Computed values

We ran PBEsol on rescaled r2SCAN geometries on cleavage through a sheet of interstitial B in the (111) plane of Ir (space group Fm-3m) (3.91 B per nm² or 1 per 4 primitive cells of the plane, neutral cell, cut between atomic planes 2.22 Å apart) (remark: not checked against measurements) and found that its change in relaxed work of separation per B atom (bulk-to-surface segregation energy, negative if embrittling) is -1.20 eV, its relative shift of the relaxed separation work from the pure-crystal value is -14.2 % and its relaxed work of separation W_sep (both surfaces combined) is 4.57 J/m².